| Crystal | Symmetry | Method | Result |
|---|---|---|---|
| TlRhTe2 | P-3m1 | r²SCAN+rVV10 | mass per unit volume 8.69 g/cm^3; energy relative to competing phases 10 meV/atom; crystal binding energy relative to isolated atoms 3.70 eV per atom; DOS at the Fermi level 0.28 per eV per atom |
| AlMn₆Si | P4/mmm | r²SCAN | intermediate principal plasma energy normalized to the largest 1; solar-weighted absorptance of a planar surface 46 %; light transmittance τv of a layer of thickness 10 nm under daylight illumination 21 %; Q_LSP (−ε′/ε″) at 633 nm 0.00; reflectance R at λ = 633 nm 53 %; variation of reflectance R with polarisation at 633 nm 5 points |